TaPd₆Cu₅, slab cut parallel to the (010) plane, film thickness ca. 12 Å, Miller indices {110} referred to the underlying tetragonal lattice by PBEsol → a-axis length 3.938 angstrom, b-axis length 6.984 angstrom, ⟨d_NN⟩ 2.586 angstrom, height difference Δz between the highest and lowest atoms 9.767 angstrom
Zn₃S₂Se (space group P31m, no. 157), (10-10)-oriented surface, d_slab = 17.3 Å by Stillinger-Weber (force field) → surface formation energy 1.1 J/m²
Ta3Mo (space group I4/mmm), neutral Ta-on-Mo antisite, 32-atom cell by TM → near-Fermi-level density of states (DOS, window half-width ≈ 0.4 eV) 1.110 states/eV per atom
TiNi3Al4 (space group I4/mmm), (100) surface, 5.8 Å film by MEAM (force field) → surface formation energy 1.5 J/m²
InCrO₃ (space group R-3, no. 148), (10-11)-oriented surface, d_slab = 8.6 Å by PBEsol → conduction band minimum below the vacuum level 4.6 eV
TiSi₄C₅ (space group I-4, no. 82), neutral titanium monovacancy, supercell size: 40 atoms by r²SCAN+D3(BJ) → total spin moment per cell 4 Bohr magnetons, maximum local spin moment 0.502 Bohr magnetons
Ca₂Cu₂Ga (space group Immm, no. 71), (1 0 0)-oriented surface, d_slab = 6.3 Å by r2SCAN → work function Φ 2.9 eV
InAl3Sb4 (space group Cm) by r2SCAN → calculated direct band gap 1.347 eV
NiSbAs (space group Pmn21), neutral Sb-on-Ni antisite, 24-atom cell by SOGGA → near-Fermi-level density of states (DOS, window half-width ≈ 0.4 eV) 0.412 states/eV per atom
monoclinic As₂Te₃, lutetium incorporated on the tellurium sublattice (site 3 of 3), on 1 of 18 sublattice sites by rVV10 (remark: doubtful) → substitutional energy -1.2 eV
ScNi₂Pt₂Au (space group Imm2, no. 44) by PBEsol+DMFT → maximum dynamically screened moment of a d shell in the paramagnetic state 0.230 Bohr magnetons, largest instantaneous d-electron local moment 1.033 Bohr magnetons, quasiparticle mass renormalisation 1.571
TiTa₂C₂ (space group C2/c, no. 15) by r2SCAN → a-axis length 5.360 angstrom, b-axis length 9.343 angstrom, lattice parameter c 5.373 angstrom
zincblende GaP (space group F-43m, no. 216), vanadium incorporated on the gallium sublattice, on 1 of 27 sublattice sites by HSE06 (remark: doubtful: the step to a band edge, which was taken from another method's bands, may not hold here) → calculated largest energy gap near the Fermi level 1.738 eV, calculated occupied-unoccupied gap 1.738 eV; vs experiment: undoped GaP (zinc blende, F-43m): band gap = 2.26 eV (indirect)
Ni₆AlTe₂ (space group Cm, no. 8), neutral aluminum interstitial, supercell size: 36 atoms by PBEsol (remark: doubtful: a label or description may not fit the structure that was computed) → near-Fermi-level density of states (DOS, window half-width ≈ 0.4 eV) 0.697 states/eV per atom
Lu2S2Te (space group Immm), (010) surface, 13.1 Å film by r2SCAN → conduction band minimum below the vacuum level 3.4 eV
Nb₃Ru₅B₂ (space group P4/mbm, no. 127) by HSE12s → near-Fermi-level density of states (DOS, window half-width ≈ 0.4 eV) 0.150 states/eV per atom
CaRhAl₅ (space group P4/mmm, no. 123) by rVV10+SOC → near-Fermi-level density of states (DOS, window half-width ≈ 0.4 eV) 0.354 states/eV per atom
Ta₄SnC₂As (space group P-6m2, no. 187), tungsten incorporated on the tantalum sublattice (site 1 of 2), on 1 of 16 sublattice sites by rev-vdW-DF2 (remark: doubtful: it includes the strain energy of another functional's geometry) → substitutional energy 1.5 eV
CoSb₂F₁₂ (space group P-1, no. 2), two-dimensional crystal, thickness of 2 layers by r2SCAN → maximum local spin moment 2.711 Bohr magnetons
SnSe₅ (space group C2/m, no. 12), two-dimensional crystal, 1L by HSE06+D3 → conduction band minimum below the vacuum level 5.0 eV
La2Rh (space group R-3m), (11-20) surface, 6.4 Å film by optPBE-vdW (remark: doubtful: it includes the strain energy of another functional's geometry) → surface formation energy 1.0 J/m²
cotunnite-type MnF2 (space group Pnma), (001) surface, 13.7 Å film by HSEsol (remark: not the ground state; doubtful: the cells may differ in a second way, such as a distortion that only some of them made, so their differences needn't come from the stated change) → calculated bandgap energy 4.2 eV; vs experiment: bulk MnF2 (phase not stated): band gap = 9.9 eV (polymorph uncertain)
orthorhombic ZnGeN₂ (space group Pna2₁, no. 33) by PBEsol → formation energy -0.3 eV/atom
YCoGe (space group P4/nmm, no. 129), zirconium incorporated on the yttrium sublattice, on 1 of 8 sublattice sites by PBEsol → substitutional energy 0.2 eV
La6ZnBi2 (space group P-62m), (10-10) surface, 15.0 Å film by r²SCAN+D3(BJ) → calculated bandgap energy 0.0 eV
Sn3AsTe2 (space group I4/mmm), (110) surface, 9.1 Å film by PBEsol → near-Fermi-level density of states (DOS, window half-width ≈ 0.2 eV) 0.481 states/eV per atom
MoIr₆Rh (space group P-6m2, no. 187), neutral iridium monovacancy (site 1 of 2), 24 atoms per supercell, pure elements as reference by r2SCAN → formation enthalpy 1.6 eV
MgCdZnO₃ (space group P6₃mc, no. 186), neutral cadmium monovacancy, 48 atoms per supercell, pure elements as reference by PBEsol → formation enthalpy 4.7 eV
VRuAg₂ (space group P4/nmm, no. 129), (1 0 1)-oriented surface, d_slab = 8.6 Å by r²SCAN+SOC → work function Φ 4.3 eV
Ag₅Cu, slab cut parallel to the (010) plane, t_film ≈ 8 Å, surface ∥ parent {11-20}_hex, Au replacing the outermost Ag by PBEsol → work function Φ 4.9 eV
Cd₂SPo (space group I-42d, no. 122) by PET-MAD-S 1.6 (machine-learned potential) (remark: without LO-TO splitting) → highest phonon wavenumber at q = 0 (without LO–TO splitting) 255 cm^-1
MgWRh₆ (space group P4/mmm, no. 123), neutral carbon interstitial, supercell size: 32 atoms by LDA → near-Fermi-level density of states (DOS, window half-width ≈ 0.4 eV) 0.742 states/eV per atom